With r2SCAN, we obtain for Ga2Ca3Si3O12 garnet a ρ of 4.14 g/cm³, a ΔE vs. competing phases of -17 meV atom⁻¹ and an energy of cohesion of 6.00 eV/atom.
With r2SCAN, we obtain for CuAsSe [Pnma] a ρ of 5.62 g/cm³, a ΔE vs. competing phases of -33 meV atom⁻¹, an energy of cohesion of 3.27 eV/atom and a density of states at the Fermi level of 0.09 per eV per atom. Experiment gives CuAsSe (Pbcn) a density of 5.5 g/cm³ (single crystal, measured density).